First-principles data

## S₂Sn [Fdd2, orthorhombic]
revPBE results
volume: 33.5 Å³/atom

## Mo₂SSe₃ [C2/m, monoclinic]
PBE+D3(BJ) results
formation energy: -0.76 eV/atom